Within DFT (r2SCAN), an O atom (bonded to 3 In and 1 Zn; 3.53 Å from the defect) at an O vacancy holding two H (charge 0; as two H on metals; the missing O was bonded to 1 In, 1 Ga and 1 Zn; nearest metals Ga at 1.7 Å, Zn at 2.0 Å, In at 2.6 Å, Zn at 3.0 Å and In at 3.6 Å) in a-InGaZnO4 (low density, 5.24 g/cc) (remark: not checked against measurements; a learned potential made the glass; includes a lasting rearrangement of the glass; with the core hole its sign may differ) is found to have an O 1s XPS binding energy shift (initial-state approximation) referenced to the mean of all O sites in the defect-free film of 0.17 eV and a defect-induced initial-state shift in the O 1s binding energy of the same atom of -0.08 eV.
Within DFT (r2SCAN), an O atom (bonded to 3 In; to 3 In and 1 Zn without the defect; 3.74 Å from the defect) at an O vacancy (charge +2; the missing O was bonded to 1 In and 2 Zn; nearest metals In at 2.2 Å, Zn at 2.3 Å, Zn at 2.5 Å, In at 3.2 Å and In at 3.7 Å) in a-InZnO (In:Zn = 5:1) (remark: not checked against measurements; a learned potential made the glass; without the cell's charged background, about 0.2 eV higher per unit of positive charge; with the core hole its sign may differ) is found to have an O 1s XPS binding energy shift (initial-state approximation) referenced to the mean of all O sites in the defect-free film of 0.06 eV and a defect-induced initial-state shift in the O 1s binding energy of the same atom of -0.31 eV.
An O atom (bonded to 3 Ga; 2.53 Å from the defect) at an O vacancy with one H 2.5 Å away (charge -1; as H on metal; the missing O was bonded to 3 Ga; the metals nearest to the vacant site are Ga at 1.1 Å, Ga at 1.6 Å, Ga at 2.5 Å, Ga at 3.1 Å and Ga at 3.4 Å) in Ga2O3 (amorphous) was studied in DFT (r2SCAN) (remark: not checked against measurements; a learned potential made the glass; metals trap two of the electrons; without the cell's charged background, about 0.2 eV higher per unit of positive charge; with the core hole its sign may differ), where its O 1s XPS binding energy shift (initial-state approximation) referenced to the mean of all O sites in the defect-free film equals -0.63 eV and its defect-induced initial-state shift in the O 1s binding energy of the same atom equals -0.76 eV.
An O atom (bonded to 2 In and 2 Zn; to 2 In and 3 Zn without the defect; 2.65 Å from the defect) at an O vacancy (charge +2; the missing O was bonded to 1 In and 3 Zn; nearest metals Zn at 2.0 Å, Zn at 2.1 Å, Zn at 2.5 Å, In at 2.8 Å and In at 2.9 Å) in a-InZnO (In:Zn = 1:2) was studied in DFT (r2SCAN) (remark: not checked against measurements; a learned potential made the glass; includes a lasting rearrangement of the glass; without the cell's charged background, about 0.2 eV higher per unit of positive charge; with the core hole its sign may differ), where its O 1s XPS binding energy shift (initial-state approximation) referenced to the mean of all O sites in the defect-free film equals 0.32 eV and its defect-induced initial-state shift in the O 1s binding energy of the same atom equals 0.42 eV.